Computed values

## Mn single atom + V_Se(top) + V_Se(bottom), nearest pair, in free-standing 1T-PtSe2 monolayer
rev-vdW-DF2 on r2SCAN+rVV10 geometries results
remark: the same calculation in r2SCAN+rVV10 missed its lab check; a lower state that displaces an atom of the sheet isn't counted
binding energy at the most stable site, relative to the free atom (positive = bound): 4.03 eV
energy at the global minimum site vs. adatom on the pristine sheet: -2.12 eV

## Sb single atom on freestanding 1H-MoS2 (monolayer) with a 21.8° tilt grain boundary of 5-7 dislocation cores and Mo-Mo bonds
HSE06+rVV10 on r2SCAN+rVV10 geometries results
remark: the same calculation in r2SCAN+rVV10 missed its lab check
binding energy at the most stable site, relative to the free atom (positive = bound): 2.59 eV
energy at the global minimum site vs. adatom on the pristine sheet: -2.29 eV